r2SCAN meta-GGA gives Na2SiO3 in Cmc21 a bulk over shear modulus of 1.83, a longitudinal sound speed of 6.69 km/s, a transverse sound speed of 3.76 km/s, a mean sound speed of 4.19 km/s, a Debye temperature of 534 K and a minimum lattice thermal conductivity of 1.5 W/(m K).

r2SCAN+U predicts that SrMn3(PO4)3 in #74 has a bulk over shear modulus of 2.14, a longitudinal sound speed of 6.78 km/s, a transverse sound speed of 3.64 km/s, a mean sound speed of 4.07 km/s, a Debye temperature of 521 K and a minimum lattice thermal conductivity of 1.5 W/(m K).

r2SCAN meta-GGA gives Cr3N2 in #167 (remark: metallic, and in good metals electrons carry most of the heat) a bulk over shear modulus of 1.57, a longitudinal sound speed of 7.37 km/s, a transverse sound speed of 4.32 km/s, a mean sound speed of 4.79 km/s, a Debye temperature of 666 K and a minimum lattice thermal conductivity of 1.9 W/(m K).

r2SCAN meta-GGA gives Fe7Sn8 in #10 (remark: metallic, and in good metals electrons carry most of the heat) a bulk over shear modulus of 1.66, a longitudinal sound speed of 4.34 km/s, a transverse sound speed of 2.51 km/s, a mean sound speed of 2.79 km/s, a Debye temperature of 314 K and a minimum lattice thermal conductivity of 0.75 W/(m K).